* [WO2(C6H5O3)(OH)2]− in water, distorted octahedral, singlet, ligand bound by 1 carbonyl O and 1 phenolic O; ligand, in any protonation state: maltolate: ωB97M-V/SMD//B3LYP-D4 with no outer waters IAO net charge q(W) 2.05 e, intrinsic atomic orbital charge on the maltolate ligand -0.50 e, ⟨q_IAO(O_oxo)⟩ -0.78 e, IAO group charge averaged over the hydroxide ligands -0.49 e, maximum hydrogen IAO charge 0.395 e